Simulation summary

| Formula | Symmetry | Theory | DOS near E<sub>F</sub> (about ±0.2 eV) [states/eV per atom] |
|---|---|---|---|
| CuAl<sub>6</sub>Si<sub>2</sub> | P-62m | DFT (PBEsol) | 0.356 |